First-principles data

formula	space group	theory	average volume per atom [Å3/atom]
N2OSc3	#71	r²SCAN	11.2
N4SiZr2	#227	r2SCANh	11.7